DFT results

At the r2SCAN ΔSCF on r2SCAN+rVV10 geometries level, a surface Ru atom (bonded to H, 6 Al and 4 Ru, and to C and Pt of the adsorbate; 0.2 Å above the adsorbate-free surface's top heavy atom) beside intact adsorbed Pt(MeCp)Me3 on clean RuAl(110) surface (adsorbed at a surface density of 1.00 × 10¹⁴ per cm²) (remark: its lab check passed, but had no case like this; partly dissociated, with a bond stretched by over 18%; at best metastable, as a reacted form is lower) shows a XPS chemical shift of Ru 3d5/2 from the substrate component of 0.46 eV, a Ru 3d5/2 core-level shift excluding final-state screening, relative to the same line of the substrate of 0.55 eV and a Ru 3d5/2 final-state shift vs. the substrate line of -0.09 eV.